First-principles data

| compound | symmetry | case | theory | remark | minimum nearest-neighbour distance [Å] |
|---|---|---|---|---|---|
| BeCdHgTe<sub>3</sub> | Cm, #8 | - | HSE06 | - | 2.429 |
| Cs<sub>2</sub>PbZn<sub>2</sub>S<sub>4</sub> | C2/m, #12 | - | HSE06 | - | 2.289 |
| CaAlSiN<sub>3</sub> | P2<sub>1</sub>, #4 | - | HSE06 | - | 1.728 |
| Hf<sub>2</sub>PtAu | P2<sub>1</sub>/m, #11 | - | r²SCAN | - | 2.741 |
| Sr<sub>5</sub>CaO<sub>6</sub> | C2/m, #12 | - | HSE06 | - | 2.479 |
| MgZn<sub>3</sub>SSe<sub>3</sub> | Cm, #8 | - | HSE06 | - | 2.361 |
| LiMgCl<sub>2</sub>Br(001) surface | P2<sub>1</sub>/m, #11 | 9.0 Å thick film | HSE06 | doubtful: two programs disagree under PBEsol | 2.404 |
| IrAlO<sub>4</sub>(100) surface | Cmmm, #65 | 9.3 Å thick film | r²SCAN | doubtful | 1.722 |
| TaNb<sub>3</sub>As<sub>2</sub>P<sub>2</sub> | Cm, #8 | - | r²SCAN | - | 2.526 |
| K<sub>2</sub>HOBr | P2<sub>1</sub>/m, #11 | - | r²SCAN | - | 0.968 |
| Zr<sub>2</sub>PtGe | P2<sub>1</sub>/m, #11 | - | r²SCAN | - | 2.624 |
| Tl<sub>2</sub>Pb<sub>2</sub>Se<sub>3</sub> | C2/m, #12 | - | HSE06 | - | 2.786 |
| Zr<sub>2</sub>IrP | P2<sub>1</sub>/m, #11 | - | r²SCAN | - | 2.509 |
| HgZnSSe | Pm | - | HSE06 | - | 2.356 |
| LuH<sub>2</sub>O<sub>2</sub>Cl | P2<sub>1</sub>/m, #11 | - | HSE06 | - | 0.965 |
| Ag<sub>2</sub>GeS<sub>3</sub> | Cc, #9 | - | r²SCAN | - | 2.174 |